We ran HSE06 on r²SCAN geometries on O-doped 3C-SiC (F-43m) with 6.25% of the Si sites substituted (3.0×10²¹ cm⁻³) (ordered neutral dopants, lattice constants fixed at pristine r2SCAN values, dopant site symmetry mm2, SOC neglected) (remark: not checked against measurements; other states lie between the host-like edges) and found that its calculated energy gap change due to doping, between the band edges of host character is 0.436 eV and its calculated energy gap between the highest occupied and lowest unoccupied bands of the doped cell on the k-point mesh is 1.444 eV.
When O₂* dissociation to 2 O* on CO/Rh(111) at a coverage of 9.9 CO/nm² (surface cell area 1.01 nm²) is calculated with r²SCAN+rVV10//rev-vdW-DF2 (remark: the same calculation in rev-vdW-DF2 missed its lab check on clean surfaces' barriers; the slab's lower magnetic state isn't used), the activation energy (Ea) relative to the adsorbed reactant state is 0.27 eV, the reverse activation energy relative to the separately adsorbed products is 2.71 eV and the ΔΔE_TS (covered − clean, each vs. gas phase) is 0.75 eV.
We ran HSE06 on a vacant arsenic site near the boundary between the HfO₂ overlayer and gallium-terminated GaAs(001) (7.6 Å deep in GaAs, measured from interface 1 (upper cation-terminated (001) face of GaAs against HfO₂), 4 Ga neighbours) (remark: one site in one model; includes a wider rearrangement of the stack; this method missed its lab check) and found that its effective correlation energy U_eff at charge state -1 is 0.90 eV.
When vacancy-mediated migration of Mo in palladium silicide (P6̄2m) (Pd-site substitutional–vacancy pair, vacancy also on the Pd site) is calculated with RPBE on r²SCAN geometries (remark: the same calculation in r2SCAN missed its lab check), the diffusion activation energy at constant vacancy concentration is 1.18 eV.
We ran one-shot HSE06 on r²SCAN+rVV10 orbitals and geometries on a free-standing (001) film of 4 cation layers cut from polar orthorhombic (Pca21) HfO2 (polar axis c, 1×2 cell, with 1 × (O²⁻ added on the positive face and O²⁻ taken off on the negative face) per 52 Å² cell) (remark: not checked against measurements; it may have no barrier to the lower form; rough, as the bare film leaves this phase; only metastable) and found that its total-energy difference from the pristine slab per charge pair introduced at the surfaces (negative = stabilizing) is 3.307 eV.
We ran PBEsol on HSE06 geometries on the (Si_Zr + Si_Zr) complex in monoclinic zirconia (charge +1, spin 1/2, about C1 symmetry, nucleus: Zr with 7 O at 2.04 to 2.37 Å, 2.16 Å from the atom with the most spin) (remark: the isotropic part is numerically unsure by about 3 MHz; the isotropic part lacks core polarization) and found that its ⁹¹Zr isotropic hyperfine coupling constant is 7.54 MHz.
We ran r2SCAN on the Pd atom at the [12̄10]-axis symmetric tilt grain boundary on the (101̄1) plane of hcp Ru (substitutional at the most open Ru site, one solute per 0.66 nm²) (remark: this method missed its lab check) and found that its impurity segregation energy with respect to the substitutional position in bulk Ru (negative = attractive) is -0.14 eV.
We ran r2SCAN on a Ga atom (bonded to 4 O; 3.04 Å from the defect) at an O vacancy (charge 0; the missing O was bonded to 3 In and 1 Ga; nearest metals In at 1.7 Å, Ga at 1.8 Å, In at 2.2 Å, In at 2.6 Å and Ga at 3.0 Å) in amorphous In-Ga-O with In:Ga = 1:1 (remark: not checked against measurements; a learned potential made the glass; with the core hole its sign may differ) and found that its initial-state Ga 1s binding energy relative to the average for gallium in the defect-free film is -0.01 eV and its change in the atom's initial-state Ga 1s binding energy on introducing the defect is -0.04 eV.
When O_Sb at the Sb core of the 30° Shockley partial dislocation in aluminum antimonide (F4̄3m) (Burgers vector 1/6⟨112⟩, line along ⟨110⟩, glide plane (111), core structure: glide set, with its core atoms paired along the line, one defect per 17.5 Å of line) is calculated with HSE06 on r²SCAN geometries (remark: the same calculation in r2SCAN missed its lab check in Si; includes the potential of a charged line, which depends on the cell), the dislocation binding energy of the defect with charge -1, positive if attractive is 1.94 eV.
When the surface dissociation step CH₂CH₂NH₂* + * → CHCH₂NH₂* + H* on Co/Si-terminated CoSi₂(110) is calculated with harmonic transition-state theory on optB88-vdW//rev-vdW-DF2 (remark: the same calculation in rev-vdW-DF2 missed its lab check on barriers), the log10 of the forward rate coefficient in s⁻¹ at 200 °C is 4.1, the log10 of the forward rate coefficient in s⁻¹ at 300 °C is 5.7, the log10 of the forward rate coefficient in s⁻¹ at 400 °C is 6.8 and the log10 of the reverse reaction rate per site in s⁻¹ at unit coverages and 300 °C is 6.9.
When isolated niobium adatom on an unsupported 2H-WS₂ monolayer is calculated with HSE06 (remark: the same atoms are lower as another defect; such sites, shapes and spins missed their lab check), the elevation of the niobium atom above the sheet's outer plane of atoms with charge +1 is 1.59 Å, the Bader charge of the Nb atom in charge state +1 is 1.06 e, the μ_spin, net, at charge 0 is 5 Bohr magnetons, the separation between the Nb atom and its closest neighbour, S, for q = 0 is 2.40 Å, the elevation of the niobium atom above the sheet's outer plane of atoms with charge 0 is 1.47 Å and the Bader charge of the Nb atom in charge state 0 is 0.95 e.
When the gas-phase formation of TiH₃Cl and HCl from TiH₂Cl₂ and H₂ by protonolysis is calculated with collision-limit rate theory on ωB97M-V//ωB97X-D3(BJ) (remark: this method missed its lab check on rates; no saddle was found, and the real rate may be far lower), the common logarithm of an upper bound on the second-order rate coefficient in cm³ molecule⁻¹ s⁻¹ at 100 °C in the infinite-pressure limit is -34.9, the common logarithm of an upper bound on the second-order rate coefficient in cm³ molecule⁻¹ s⁻¹ at 200 °C in the infinite-pressure limit is -29.3, the common logarithm of an upper bound on the second-order rate coefficient in cm³ molecule⁻¹ s⁻¹ at 300 °C in the infinite-pressure limit is -25.6 and the common logarithm of an upper bound on the second-order rate coefficient in cm³ molecule⁻¹ s⁻¹ at 400 °C in the infinite-pressure limit is -23.0.
We ran DD-PBE0 on HSE06 geometries on Hf on Al's site next to interstitial O in alpha-Al2O3 (R-3c) (charge +2, spin 1/2, about C1 symmetry, nucleus: O with 4 Al at 1.87 to 2.03 Å, 3.55 Å from the atom with the most spin) and found that its isotropic ¹⁷O HFCC is -4.20 MHz, its electron–nuclear dipolar coupling constant T for ¹⁷O (A∥ = A_iso + 2T) is -2.71 MHz, its ¹⁷O NQCC is 2.28 MHz and its Voronoi spin population of the atom is 0.014 electrons.
When the reaction CHCHCHC* → CCHCHC* + H* on Pt(111) is calculated with RPBE//rev-vdW-DF2, the activation energy (Ea) relative to the adsorbed reactant state is 0.77 eV.
When the etch step (*Si)2SiF2 + Br2(g) → (*Si)SiBrF2 + *SiBr (Br2 breaking the Si-Si back bond; once the site has reacted with 1 F2) on (2×1) Si(100) with one fluorine atom chemisorbed on each atom of the surface dimers (1.18 nm² surface cell) is calculated with HSE06-D3(BJ)//r²SCAN+rVV10 (remark: r2SCAN+rVV10 missed its lab check on barriers; a lower path may exist), the forward barrier from the adsorbed state is 0.85 eV, the ETS (relative to separated reactants) is 0.57 eV, the reverse barrier height is 2.01 eV and the effective barrier (largest energy rise from an earlier to a later state along the pathway) is 0.85 eV.
When Pt_Ga in CuAu-I ordered InGaAs₂ (ordered alloy, lowest-energy configuration for each charge state) is calculated with DD-r²SCAN (remark: the spin is unsure; not checked against measurements), the lowest eigenvalue of the elastic dipole tensor in charge state +1, with the Fermi level at the VBM (positive for lattice expansion) is -5.9 eV, the elastic dipole P_mid (intermediate eigenvalue, positive for outward expansion of the crystal), charge +1, EF = VBM is -4.5 eV and the largest eigenvalue of the defect force-dipole tensor at charge +1, with the Fermi level at the valence band edge (positive when the defect expands the lattice) is 8.0 eV.
When the reaction W-O + H2O → W-OH + H-O of one molecule with one W-O bond in vitreous WO₃ (once reacted, at one 1.84-Å bond, selected as giving a low product energy, whose attacked W carries 4 O and whose leaving O carries 2 W set at 122° to the bond) is calculated with r²SCAN+rVV10 (remark: a learned potential made the glass; its cells are open ones, with large voids), the W–O distance (attacked atom to leaving atom) is 3.69 Å, the r(W_attacked–O_molecule) is 1.79 Å, the separation between the incoming molecule's O and the transferred H is 4.08 Å and the distance between the leaving O and the transferred H is 0.98 Å.
When an ordered monolayer of the amine C10H6F17N (R-NH2 → RNH2*, R = 1H,1H,2H,2H-perfluorodecyl) on bare Ir(111) is calculated with optB88-vdW on rev-vdW-DF2 geometries (remark: this kind of calculation missed its lab check), the energetically most favorable coverage on a per-molecule basis (out of 2.24, 2.62 and 3.14) is 2.62 molecules/nm².
We ran HSE06 on Mg at the Si position next to vanadium at the Si position in 4H-silicon carbide (P6₃mc) (4H polytype, charge +1, spin 1, on the hexagonal site of Si and the quasi-cubic site of Si, about Cs symmetry, nucleus: V with 4 C at 1.82 to 1.97 Å, part of the defect, 3.82 Å from the atom with the most spin) (remark: not checked against measurements) and found that its CQ(⁵¹V) is 2.58 MHz and its quadrupolar asymmetry parameter ηQ is 0.83.
We ran r²SCAN+rVV10 on a gain peak (mostly the O-H stretch of weakly hydrogen-bonded OH bonded to Si; the lower in wavenumber of 2 such) in the infrared difference spectrum (after less before, reacting groups only, field normal to the surface, 20 cm-1 line width) of the step O-MoOCl3* + NH3 → O-MoOCl2(NH2)* + HCl (earlier: MoOCl4 binds at O-H and loses Cl as HCl) on OH-terminated α-cristobalite SiO₂(101) with 4.9 single Si-OH groups per nm² (cell area 1.6 nm²) (remark: such values missed their lab check in r2SCAN+rVV10; the product may have lower forms) and found that its vibrational frequency in the harmonic approximation is 3660 cm^-1.
When an adsorbed Hf monomer at a type-B step (triangular microfacet) on Pd(111) is calculated with transition-state theory on r²SCAN+rVV10 with PBEsol's prefactor (remark: this method missed its lab check on barriers; the adatom is metastable, as it's lower once it enters or rearranges the surface; the slab's magnetism may be an artefact; only a scale, as the barrier is under 3 kT), the terrace hopping rate per path at 25 °C is 1.2e+11 s⁻¹, the terrace hopping rate per path at 100 °C is 2.2e+11 s⁻¹, the terrace hopping rate per path at 250 °C is 4.3e+11 s⁻¹ and the terrace hopping rate per path at 400 °C is 6.2e+11 s⁻¹.
We ran r²SCAN on r²SCAN+rVV10 geometries on the reaction Mg-O + NH3 → Mg-NH2 + H-O of one molecule with one Mg-O bond in vitreous CaMgSi₂O₆ (bond length 1.97 Å, site chosen for a low product, attacked atom Mg (4 O), leaving atom O (1 Si, 2 Mg, at 112° and 125° to the bond)) (remark: not checked against measurements; a learned potential made the glass; other bonds change too; the search is unsure in glasses with a metal) and found that its energy of the molecular precursor state relative to the gas-phase molecule plus the empty glass is -0.20 eV.
When an O atom (bonded to 1 In, 1 Ga and 1 Zn; 2.31 Å from the defect) at an O vacancy holding two H (charge +2; as one H on metal and a hydroxyl; the missing O was bonded to 2 In and 1 Ga; nearest metals In at 2.0 Å, In at 2.1 Å, Ga at 2.8 Å, Ga at 3.0 Å and Ga at 3.4 Å) in amorphous 3:2:1 indium-gallium-zinc oxide is calculated with r2SCAN (remark: not checked against measurements; a learned potential made the glass; without the cell's charged background, about 0.2 eV higher per unit of positive charge; with the core hole its sign may differ), the initial-state O 1s binding energy relative to the average for oxygen in the defect-free film is 0.26 eV and the change in the atom's initial-state O 1s binding energy on introducing the defect is 0.24 eV.
When Ti-doped 3C-SiC (F-43m) with 6.25% of the C sites substituted (3.0×10²¹ cm⁻³) (periodic impurity array (q = 0), undoped r2SCAN latt. params., site sym. 3m, w/o SOC) is calculated with LAK on r²SCAN geometries (remark: not checked against measurements; the valence band edge is ill-defined), the calculated mean energy of the Ti d level in the gap (above the valence band edge) is 1.38 eV, the calculated bottom of the Ti d level in the gap (above the valence band edge) is 0.880 eV, the calculated top of the Ti d level in the gap (above the valence band edge) is 2.11 eV, the filling of the Ti d level in the gap is 100 % and the share on Ti of the Ti d level in the gap is 46 %.
We ran RPBE//rev-vdW-DF2 on SiH₄* dissociation into SiH₃* + H* on the Mo(321) surface at an acac coverage of 1.8 nm⁻² (1.67 nm² cell, acac: acetylacetonate) (remark: an adsorbed state may be short-lived; it may split as it lands; the layer has a lower arrangement that the search missed) and found that its activation energy (Ea) relative to the adsorbed reactant state is 0.03 eV.
When the (As_Ga + C_As) complex in zincblende gallium arsenide (F4̄3m) (lowest formation energy configuration for each q) is calculated with r2SCAN, the relaxation volume at charge +1, Fermi level at the top of the valence band is -23.2 Å3, the relaxation volume ΔV_rel of the +1 charge state, Fermi energy at the conduction band edge is -5.5 Å3, the ∂E^f/∂ε_biax, (001) plane, tensile ε > 0, q = +1, EF = VBM is 120 meV/%, the minimum ∂E_form/∂ε over orientations, uniaxial tension along [110] with lateral relaxation, charge state +1, Fermi level at Ev is 57 meV/% and the strain coefficient of the formation energy (tension positive) for uniaxial loading along [110] with free lateral relaxation, most positive over orientations, charge +1, Fermi level at EV is 61 meV/%.
We ran ωB97X-D3(BJ) on the gas-phase oxidative addition NbHCp2 + HI → NbH2Cp2I and found that its net charge on the Nb atom in reactant 1 by Hirshfeld partitioning is 0.39 e, its second reactant's reacting I–H bond length is 1.61 Å, its Mayer bond order in reactant 2 of the I–H bond involved in the reaction is 0.99 and its Hirshfeld atomic charge q(I) in the second reactant is -0.06 e.
When an O atom (bonded to 1 In, 2 Ga and 1 Zn at 1.84 to 2.23 Å) in amorphous 1:4:1 indium-gallium-zinc oxide (undefected host, quenched structure no. 4) is calculated with r2SCAN (remark: such values missed their lab check; a learned potential made the glass), the ¹⁷O QCC (C_Q) is 2.46 MHz and the ηQ is 0.64.
We ran ωB97X-D3(BJ) on the oxidative addition reaction Rh(acac)(g) + HBr(g) → RhH(acac)Br(g) (acac: acetylacetonate) and found that its partial charge on the product's rhodium atom (Hirshfeld scheme) is 0.44 e.
When a Zn atom (bonded to 4 O; to 5 O without the defect; 2.73 Å from the defect) at an O vacancy (charge +2; the missing O was bonded to 1 In, 1 Ga and 1 Zn; nearest metals In at 2.3 Å, Zn at 2.7 Å, Zn at 2.7 Å, Ga at 3.2 Å and Ga at 3.4 Å) in amorphous 4:2:3 indium-gallium-zinc oxide is calculated with LAK on r²SCAN geometries (remark: such values missed their lab check; a learned potential made the glass; includes a lasting rearrangement of the glass), the nuclear quadrupole coupling constant C_Q of ⁶⁷Zn is 38.8 MHz.
We ran HSE06 on Mg_Ga in monoclinic gallium oxide (4i lattice site, nearest-neighbour shell of 6 O atoms, mean separation 2.00 Å) (remark: the host's gap may be too narrow; not checked against measurements) and found that its (−/+) thermodynamic transition level above the valence band edge is 0.85 eV and its (−/+) thermodynamic transition level below the conduction band edge is 3.36 eV.
When one Y atom on free-standing monolayer 1T-PtSe2 with two Se vacancies, one in each face and as close as they can be is calculated with rev-vdW-DF2 on r²SCAN+rVV10 geometries (remark: not checked against measurements; a trap on the path costs more to leave; leaving the opening costs more), the activation energy for penetration of the sheet from the site where it lands is 0.58 eV.